## Ba2MgCoV2F14 [C2/c]
r2SCAN+U results
ρ_calc: 4.58 g/cm³
formation energy ΔEcp relative to the most competing phases: 29 meV/atom

## MgMn2(PO4)2 [P21/c]
r2SCAN+U results
ρ_calc: 3.47 g/cm³
formation energy ΔEcp relative to the most competing phases: 1 meV/atom

## monoclinic Sr₂Cu₂ZrSe₅ [C2/m, monoclinic]
DFT-r2SCAN results
ρ_calc: 5.58 g/cm³
formation energy ΔEcp relative to the most competing phases: 7 meV/atom
cohesive energy (E_coh): 4.45 eV/atom

## orthorhombic HfZr₂Ir₃ [Cmcm, orthorhombic]
DFT-r2SCAN results
ρ_calc: 14.38 g/cm³
formation energy ΔEcp relative to the most competing phases: 56 meV/atom
cohesive energy (E_coh): 7.48 eV/atom
D(EF): 0.59 per eV per atom

## tetragonal DyAsO₄ [I4₁/amd, tetragonal]
DFT-HSE06 results
ρ_calc: 6.38 g/cm³
formation energy ΔEcp relative to the most competing phases: -216 meV/atom

## CoAsS [Pca21]
r2SCAN+rVV10 results
ρ_calc: 6.47 g/cm³
formation energy ΔEcp relative to the most competing phases: -79 meV/atom
cohesive energy (E_coh): 4.22 eV/atom
expt.: density 6.33 g/cm³

## BaGaGe [P63/mmc]
DFT-r2SCAN results
ρ_calc: 5.55 g/cm³
formation energy ΔEcp relative to the most competing phases: -6 meV/atom
cohesive energy (E_coh): 3.56 eV/atom
D(EF): 0.45 per eV per atom

## trigonal Ca₂Ga₃Ge [P3m1, trigonal]
DFT-r2SCAN results
ρ_calc: 4.42 g/cm³
formation energy ΔEcp relative to the most competing phases: 13 meV/atom
cohesive energy (E_coh): 3.36 eV/atom
D(EF): 0.24 per eV per atom